NaFeF4 (C2) / r²SCAN+rVV10 / energy of formation: -2.75 eV/atom
Os2UB2 (#139) / DFT-r2SCAN / energy of formation: -0.34 eV/atom
Sc2CoNi3Sn2 (Pn-3m) / DFT-PBEsol / energy of formation: -0.55 eV/atom
La2Re2Ga2C (C2/m) / DFT-r2SCAN / energy of formation: -0.45 eV/atom
NbTiC (#65) / DFT-r2SCAN / energy of formation: -0.65 eV/atom
Mn2CuF6 (#2) / r²SCAN+U / energy of formation: -2.59 eV/atom
CoLaNS (#186) / r²SCAN+rVV10 / energy of formation: -1.25 eV/atom
Be2K2O3 (#199) / DFT-HSE06 / energy of formation: -2.10 eV/atom
BaTeO3 (P21/m) / DFT-r2SCAN / energy of formation: -2.12 eV/atom
ScYSb (#129) / DFT-PBE / energy of formation: -0.89 eV/atom
BeF2 (#71) / DFT-r2SCAN / energy of formation: -3.44 eV/atom; vs lab value: BeF2 (phase not stated): formation enthalpy -1027 kJ/mol, or -3.548 eV/atom (298 K)
Al2FeMn (#139) / DFT-r2SCAN / energy of formation: -0.29 eV/atom
Ta5B3C (#193) / DFT-r2SCAN / energy of formation: -0.54 eV/atom
TiMn2Br7 (#8) / DFT-r2SCAN / energy of formation: -1.29 eV/atom
Ni3PbBiS2 (R-3m) / DFT-r2SCAN / energy of formation: -0.33 eV/atom
POF3 (#164) / PBE+D3 / energy of formation: -2.45 eV/atom